| crystal | system | method | remark | result |
|---|---|---|---|---|
| bare (-111)-oriented monoclinic HfO₂ surface | one impact of a neutral 50 eV Xe atom, normal incidence, impact line 0.80 Å from an O atom 1.2 Å below the top and 1.59 Å from a Hf atom 1.2 Å below the top, slab at 0 K | RPBE on r2SCAN geometries | not checked against measurements; one trajectory, not a mean | lasting energy change (of the relaxed slab and whatever left it, at rest, over the untouched slab and the free projectile) 5.60 eV |
| Cl-terminated Si(100)-(2×1) (one Cl per dimer atom) | one impact of a neutral 25 eV Xe atom, θ_i = 0°, b = 1.91 Å from Si at −1.2 Å and 0.14 Å from Si at −2.5 Å relative to the top, T_slab = 0 K | r2SCAN+rVV10 on r2SCAN geometries | not checked against measurements; not converged with the k-mesh; a longer run might end differently; one trajectory, not a mean | lasting energy change (of the relaxed slab holding the Xe and whatever left it, at rest, over the untouched slab and the free projectile) 7.72 eV |
| β-phase Si₃N₄(0001), clean and reconstructed | one impact of a neutral 5 eV O atom, normal incidence, impact line 1.78 Å from a N atom 0.8 Å below the top and 0.46 Å from a Si atom 1.9 Å below the top, slab at 0 K | RPBE on r2SCAN geometries | not checked against measurements; one trajectory, not a mean | lasting energy change (of the relaxed slab holding the O and whatever left it, at rest, over the untouched slab and the free projectile) -2.88 eV |
| reconstructed variant of F-bearing amorphous SiO₂ | one impact of a neutral 5 eV F atom, normal incidence, impact line 0.56 Å from a F atom 1.4 Å below the top and 0.92 Å from a Si atom 2.3 Å below the top, slab at 0 K | RPBE on r2SCAN geometries | not checked against measurements; one trajectory, not a mean; a learned potential made the glass | lasting energy change (of the relaxed slab holding the F and whatever left it, at rest, over the untouched slab and the free projectile) -0.60 eV |
| clean (100) surface of tungsten | one impact of a neutral 25 eV He atom, incidence along the surface normal, lateral distance 1.45 Å to one W at the top and 1.70 Å to another W at the top, slab temperature 0 K | r2SCAN+rVV10 on r2SCAN geometries | not checked against measurements; one trajectory, not a mean; too near zero to tell its sign | lasting energy change (of the relaxed slab and whatever left it, at rest, over the untouched slab and the free projectile) -0.11 eV |
| clean TiN(100) surface | one impact of a neutral 25 eV F atom, normal incidence, impact line 1.08 Å from a top N atom and 1.12 Å from a Ti atom 0.2 Å below the top, slab at 0 K | r2SCAN+rVV10 on r2SCAN geometries | not checked against measurements; one trajectory, not a mean | lasting energy change (of the relaxed slab holding the F and whatever left it, at rest, over the untouched slab and the free projectile) -5.44 eV |